Computed values

r2SCAN+rVV10 gives CH3I adsorbed on hydroxylated α-Al2O3(0001), with 15.3 bridging OH per nm² (coverage 0.73 per nm², intact) a shortest nonbonded distance from I of the adsorbed species to O of the substrate surface of 2.84 Å, a largest Δd(I-C) on adsorption of 0.014 Å and a largest Δd(C-H) on adsorption of 0.001 Å.